DFT results

We ran r2SCAN on Vac<sub>F</sub><sup>×</sup> (site 4 of 6) in K<sub>2</sub>AsHF<sub>6</sub> (P1) (30-atom simulation cell) and found that its cell spin magnetic moment is 1 μB and its largest on-site spin moment is 0.158 μB.

We ran optB88-vdW on Co<sub>Os</sub> in Li<sub>4</sub>OsH<sub>6</sub> (R-3c) (1 out of 4) and found that its cell spin magnetic moment is 1 μB and its largest on-site spin moment is 0.508 μB.

When Sb<sub>Si</sub> in CaSiN<sub>2</sub> (I-42d) (1 out of 16) is calculated with LDA, the cell spin magnetic moment is 1 μB and the largest on-site spin moment is 0.325 μB.

We ran MS2 on Cr<sub>Si</sub> (site 3 of 4) in SnSi<sub>2</sub>N<sub>4</sub> (Pm) (1 out of 8) and found that its cell spin magnetic moment is 2 μB and its largest on-site spin moment is 1.734 μB.

When Ge<sub>V</sub> in Mg<sub>3</sub>V<sub>2</sub>O<sub>8</sub> (Cmce) (1 out of 4) is calculated with r2SCAN+D3(BJ), the cell spin magnetic moment is 1 μB and the largest on-site spin moment is 0.319 μB.

We ran PBEsol on Vac<sub>P</sub><sup>×</sup> (site 6 of 8) in ordered In<sub>0.375</sub>Al<sub>0.625</sub>P (R3m) (48-atom simulation cell) (remark: doubtful) and found that its cell spin magnetic moment is 0.500 μB and its largest on-site spin moment is 0.051 μB.

When Pb<sub>V</sub> in K<sub>2</sub>H<sub>2</sub>VOF<sub>5</sub> (C2/c) (1 out of 4) is calculated with r2SCAN, the cell spin magnetic moment is 5 μB and the largest on-site spin moment is 1.370 μB.

When In substituting for Pb (site 1 of 2) in LiScPb2O6 (R3) (25% In) is calculated with LDA (VWN), the cell spin magnetic moment is 1 μB and the largest on-site spin moment is 0.221 μB.

We ran vdW-DF-cx on a neutral O vacancy (site 12 of 12) in PbBi3Fe3TiO12 (P1) (40-atom cell) (remark: not the ground state) and found that its cell spin magnetic moment is 28 μB and its largest on-site spin moment is 3.884 μB.

We ran r2SCAN+rVV10 on a neutral Al vacancy (site 2 of 4) in GaAl2N2P (P1) (24-atom cell) (remark: doubtful) and found that its cell spin magnetic moment is 0.500 μB and its largest on-site spin moment is 0.229 μB.

We ran HISS on S substituting for O (site 4 of 4) in Sr4Cr3O10 (I4/mmm) (5% S) (remark: not the ground state) and found that its cell spin magnetic moment is 12 μB and its largest on-site spin moment is 1.990 μB.

We ran r2SCAN+D3(BJ) on Vac<sub>Y</sub><sup>×</sup> in Y<sub>2</sub>CI<sub>2</sub> (R-3m) (35-atom simulation cell) and found that its cell spin magnetic moment is 3 μB.